Computed values

formula & case & method & remark & result \\
\hline
gas-phase protolysis MoOCl4 + HN(CH3)2 → MoO(N(CH3)2)Cl3 + HCl & - & ωB97X-D3(BJ) & - & Mo–Cl bond distance (reacting bond, first reactant) 2.27 Å; first-reactant Mayer bond order for the Mo–Cl bond that undergoes reaction 1.09; q$_{Hirshfeld}$(Mo) in the first reactant 0.82 e; H–N interatomic distance for the bond undergoing reaction in the second reactant 1.01 Å; Mayer bond order in reactant 2 of the H–N bond involved in the reaction 0.98 \\
gaseous MoCl(CO)3⁻ & singlet, anion of: tricarbonylchloromolybdenum & ωB97X-D3(BJ) & - & R_Mo–Cl 2.401 Å; center-to-ligand Mo-C separation 1.902 Å; bond angle ∠(C–Mo–C) 84 deg; bond angle ∠(C–Mo–Cl) 130 deg \\
homogeneous gas-phase silylation step MoO$_{2}$Cl$_{2}$ + SiH$_{4}$ → MoO$_{2}$(SiH$_{3}$)Cl + HCl & - & ωB97X-D3(BJ) & - & Mo–Cl bond distance (reacting bond, first reactant) 2.24 Å; first-reactant Mayer bond order for the Mo–Cl bond that undergoes reaction 1.00; q$_{Hirshfeld}$(Mo) in the first reactant 0.89 e; H–Si interatomic distance for the bond undergoing reaction in the second reactant 1.48 Å; Mayer bond order in reactant 2 of the H–Si bond involved in the reaction 0.96 \\
an intermediate of the gas-phase ligand exchange MoCl4 + Al(CH3)3 → Mo(CH3)Cl3 + Al(CH3)2Cl & triplet, with both the old and the new bonds & ωB97X-V & - & length of the Mo–Cl bond that is cleaved in the reaction 2.64 Å; Mayer bond order of the reaction's scissile Mo–Cl bond 0.48; length of the Al–C bond that is cleaved in the reaction 2.12 Å; Mayer bond order of the reaction's scissile Al–C bond 0.51; Mo-C internuclear distance for the bond formed in going from reactants to products 2.28 Å; molybdenum-carbon bond order from Mayer analysis for the bond that the reaction forms 0.70 \\
gaseous MoCl3(NCMe)2⁺ & triplet, cation of: bis(acetonitrile)trichloromolybdenum & ωB97X-D3(BJ) & - & center-to-ligand Mo-Cl separation 2.217 Å; center-to-ligand Mo-N separation 2.124 Å; bond angle ∠(Cl–Mo–Cl) 120 deg; bond angle ∠(Cl–Mo–N) 90 deg; bond angle ∠(N–Mo–N) 180 deg \\
gas-phase reaction MoCl5 + SiH(NH2)3 → MoHCl4 + SiCl(NH2)3 & second reactant: a molecular model of a hydride on nitride; surface modeled: silicon nitride & ωB97X-D3(BJ) & - & Mo–Cl bond distance (reacting bond, first reactant) 2.28 Å; first-reactant Mayer bond order for the Mo–Cl bond that undergoes reaction 1.13; q$_{Hirshfeld}$(Mo) in the first reactant 0.65 e; Si–H interatomic distance for the bond undergoing reaction in the second reactant 1.49 Å; Mayer bond order in reactant 2 of the Si–H bond involved in the reaction 0.95; Hirshfeld (stockholder) charge of silicon in the second reactant 0.42 e \\
gas-phase ligand-exchange reaction MoO$_{2}$F$_{2}$ + SiH$_{2}$Cl$_{2}$ → MoO$_{2}$ClF + SiH$_{2}$ClF & - & ωB97X-D3(BJ) & - & Mo–Cl internuclear separation for the new bond in the first-listed product 2.24 Å; Mayer bond order between the newly bonded Mo and Cl atoms in the first product 0.99; Mo Hirshfeld charge (first product) 0.99 e; length of the newly formed Si–F bond in the second product 1.59 Å; Si–F Mayer bond order in the second product (new bond) 1.11; Si Hirshfeld charge (product 2) 0.44 e \\
transition structure for the gas-phase conversion of MoOCl$_{4}$ and SiH$_{3}$OH into MoO(OSiH$_{3}$)Cl$_{3}$ and HCl & singlet path; second reactant: a molecular model of a lone silanol, in its smallest model; surface modeled: silica & ωB97X-D3(BJ) & - & length of the Mo-Cl bond being cleaved 2.75 Å; order of the breaking molybdenum-chlorine bond from Mayer analysis 0.52; length of the H-O bond being cleaved 1.23 Å; order of the breaking hydrogen-oxygen bond from Mayer analysis 0.37; Mo-O distance (forming bond) 2.03 Å; Mayer bond order between the bond-forming Mo and O atoms 0.59 \\
the gas-phase reaction MoCl5 + Si(OH)(OSiH3)3 → Mo(OH)Cl4 + SiCl(OSiH3)3 & second reactant: a molecular model of a lone silanol; surface modeled: silica & ωB97X-D3(BJ) & - & Mo–Cl bond distance (reacting bond, first reactant) 2.28 Å; first-reactant Mayer bond order for the Mo–Cl bond that undergoes reaction 1.13; q$_{Hirshfeld}$(Mo) in the first reactant 0.65 e; Si–O interatomic distance for the bond undergoing reaction in the second reactant 1.63 Å; Mayer bond order in reactant 2 of the Si–O bond involved in the reaction 1.34; Hirshfeld charge of the reacting Si atom in the second reactant 0.61 e \\
gaseous MoCl3(NH2) & name: amidotrichloromolybdenum & ωB97X-D3(BJ) & - & center-to-ligand Mo-Cl separation 2.252 Å; R_Mo–N 1.886 Å; smallest ∠(Cl–Mo–Cl) 106 deg; θ$_{max}$(Cl–Mo–Cl) 117 deg; smallest Cl–Mo–N valence angle 97 deg; largest ∠Cl–Mo–N 114 deg \\
reactant complex of the gas-phase ligand exchange MoOCl4 + SiH3N(CH3)2 → MoO(N(CH3)2)Cl3 + SiH3Cl & in the singlet electronic state & ωB97X-D3(BJ) & - & length of the Mo–Cl bond that is cleaved in the reaction 2.30 Å; Mayer bond order of the reaction's scissile Mo–Cl bond 1.04; length of the Si–N bond that is cleaved in the reaction 1.78 Å; Mayer bond order of the reaction's scissile Si–N bond 0.90; Mo-N internuclear distance for the bond formed in going from reactants to products 2.63 Å; molybdenum-nitrogen bond order from Mayer analysis for the bond that the reaction forms 0.24 \\
gas-phase reaction MoOCl$_{3}$ + SiH$_{3}$N(CH$_{3}$)$_{2}$ → MoO(N(CH$_{3}$)$_{2}$)Cl$_{2}$ + SiH$_{3}$Cl & - & ωB97X-D3(BJ) & - & Mo–Cl bond distance (reacting bond, first reactant) 2.24 Å; first-reactant Mayer bond order for the Mo–Cl bond that undergoes reaction 1.09; q$_{Hirshfeld}$(Mo) in the first reactant 0.76 e; Si–N interatomic distance for the bond undergoing reaction in the second reactant 1.72 Å; Mayer bond order in reactant 2 of the Si–N bond involved in the reaction 1.11; Hirshfeld (stockholder) charge of silicon in the second reactant 0.34 e \\
homogeneous gas-phase protolytic reaction between MoCl$_{5}$ and H$_{2}$O$_{2}$ producing Mo(OOH)Cl$_{4}$ and HCl & - & ωB97X-D3(BJ) & - & Mo–Cl bond distance (reacting bond, first reactant) 2.28 Å; first-reactant Mayer bond order for the Mo–Cl bond that undergoes reaction 1.13; q$_{Hirshfeld}$(Mo) in the first reactant 0.65 e; H–O interatomic distance for the bond undergoing reaction in the second reactant 0.97 Å; Mayer bond order in reactant 2 of the H–O bond involved in the reaction 0.98 \\
gaseous MoCl(NCMe) & name: (acetonitrile)chloromolybdenum & ωB97X-D3(BJ) & a ground state's spin is unsure & R_Mo–Cl 2.343 Å; R_Mo–N 2.136 Å; bond angle ∠(Cl–Mo–N) 180 deg \\
pre-reactive complex in the gas-phase reaction of MoOCl$_{4}$ with SiH(OSiH$_{3}$)$_{3}$ to give MoH(O)Cl$_{3}$ and SiCl(OSiH$_{3}$)$_{3}$ & singlet; second reactant: a molecular model of a hydride; surface modeled: silica & ωB97X-D3(BJ) & - & length of the Mo–Cl bond that is cleaved in the reaction 2.29 Å; Mayer bond order of the reaction's scissile Mo–Cl bond 1.05; length of the Si–H bond that is cleaved in the reaction 1.46 Å; Mayer bond order of the reaction's scissile Si–H bond 0.99; Mo-H internuclear distance for the bond formed in going from reactants to products 3.65 Å; molybdenum-hydrogen bond order from Mayer analysis for the bond that the reaction forms 0.00 \\
the product complex of the gas-phase ligand exchange MoO2Cl2 + AlI3 → MoO2ClI + AlClI2 & singlet & ωB97X-D3(BJ) & - & length of the Mo–Cl bond that is cleaved in the reaction 2.85 Å; Mayer bond order of the reaction's scissile Mo–Cl bond 0.39; length of the Al–I bond that is cleaved in the reaction 4.24 Å; Mayer bond order of the reaction's scissile Al–I bond 0.00; Mo-I internuclear distance for the bond formed in going from reactants to products 2.54 Å; molybdenum-iodine bond order from Mayer analysis for the bond that the reaction forms 1.32 \\